Computed values

## TmPtSb [F-43m], Tm vacancy
r2SCAN with HSE06 band edges results
remark: 4f levels left out
(0/-1) CTL above the VBM: 0.01 eV
(0/-1) CTL below the CBM: 0.60 eV
(-1/-2) CTL above the VBM: 0.06 eV
(-1/-2) CTL below the CBM: 0.55 eV
(-2/-3) CTL above the VBM: 0.13 eV
(-2/-3) CTL below the CBM: 0.48 eV